{"formula": "unsupported (001) nanosheet comprising 6 cationic layers of orthorhombic Pca21-HfO2", "case": "c-axis polarization, 1×2 cell (52 Å²) containing 1 O vacancy and 1 Mg in place of Hf, the dopants in the outermost cation plane on the P− side, with 2 OH⁻ adsorbed on P+ and 2 H⁺ on P−", "xc": "r2SCAN on r2SCAN+rVV10 geometries", "remark": "the same calculation in r2SCAN+rVV10 missed its lab check; the doped film is only metastable with the dopants in the middle; includes a lasting rearrangement of the host with the dopants in the middle; includes a rearrangement of a face with the dopants in the middle", "segregation energy from the film's middle (negative if favorable) [eV per Mg]": -0.566}
{"formula": "m-ZrO2 (-111) slab in vacuum (P21/c, 6 cation layers)", "case": "1 Zr of the second cation layer replaced by Mg, with 1 O vacancy, per 44 Å² cell, no adsorbates", "xc": "LDA on r2SCAN+rVV10 geometries", "remark": "the same calculation in r2SCAN+rVV10 missed its lab check; includes a move of the O vacancy to the surface", "segregation energy from the film's middle (negative if favorable) [eV per Mg]": -0.810}